AlN, Zr_Al–Mg_Al center, charge +1, spin 1/2, about Cs symmetry, nucleus: N with 4 Al at 1.89 Å, 2.9 Å from the atom with the most spin; r²SCAN on HSE06 geometries (remark: in a test radical the isotropic part was over 25% off the all-electron value); ¹⁴N isotropic hyperfine coupling constant 3.53 MHz; ¹⁴N anisotropic hyperfine constant b (A∥ = a + 2b) 3.48 MHz